- SrZrO₃ (strontium zirconate) [Pnma], gap: G0W0: the Bethe-Salpeter equation (on r²SCAN's bands, from G0W0's gap) theoretical photon energy of the first bright exciton (counted from G0W0's gap) 5.52 eV